Computed values

compound & symmetry & case & method & remark & calculated photodiode band gap [eV] \\
\hline
Ba3Hf2O7 & I4/mmm & - & HSE06, with r2SCAN's spin-orbit correction & - & 5.14 \\
GeO2 & Fdd2 & - & HSE06, with r2SCAN's spin-orbit correction & - & 5.46 \\
rhombohedral C60 polymer (carbon) & R-3m & - & HSE06, without spin-orbit coupling & - & 1.32 \\
Cd5SeS4 & R3m & - & HSE06, with r2SCAN's spin-orbit correction & - & 1.61 \\
kotoite (magnesium orthoborate) & - & - & HSE06, without spin-orbit coupling & - & 7.27 \\
Zn2Ge3O8 & P4332 & - & HSE06, with r2SCAN's spin-orbit correction & - & 4.60 \\
ThRu2P2 & Pnma & - & HSE06, with r2SCAN's spin-orbit correction & - & 0.62 \\
SrBiO3 & P21/c & wavelength: 580, thickness: 500, diameter: 5, bias: 0, gap: G0W0, bands: semilocal & G₀W₀@r2SCAN, with r2SCAN's spin-orbit correction & - & 1.21 \\
ilmenite CdSnO3 & R-3 & wavelength: 405, thickness: 400, diameter: 20, bias: 0.8, gap: HSE06, bands: semilocal, shift: 0.08 & HSE06, with r2SCAN's spin-orbit correction and a shift set by hand & with an input set by hand & 2.87 \\
scheelite strontium tungstate & - & - & HSE06, with r2SCAN's spin-orbit correction & - & 6.02 \\
Sr4CaO5 & I4/m & wavelength: 266, thickness: 2000, diameter: 50, bias: 3, gap: HSE06, bands: semilocal & HSE06, with r2SCAN's spin-orbit correction & - & 4.87 \\
TlNbCl6 & C2/c & - & HSE06, with r2SCAN's spin-orbit correction & - & 3.14 \\
KScW2O8 & P-3m1 & - & HSE06, with r2SCAN's spin-orbit correction & - & 5.68 \\
InAl2P3 & Cmc21 & wavelength: 213, thickness: 1200, diameter: 40, bias: 3, gap: HSE06, bands: semilocal & HSE06, with r2SCAN's spin-orbit correction & - & 2.52 \\
YBO3 & Cmcm & - & HSE06, with r2SCAN's spin-orbit correction & - & 7.08 \\
Sr5TaN5 & Pbcm & - & HSE06, with r2SCAN's spin-orbit correction & - & 2.06 \\